Task: estimate the HSE result for a Ga vacancy with added H near the interface of amorphous SiO2 on amorphous InGaZnO4 (model 2) (2.4 Å into the amorphous InGaZnO4 from interface 1) (remark: one site in one model; the defect moves or rebonds away from this site; includes a wider rearrangement of the stack; not checked against measurements).
Answer: binding energy (positive if bound) relative to interstitial H 5.0 Å into the amorphous InGaZnO4 (Fermi level at the CBM of amorphous InGaZnO4) 1.02 eV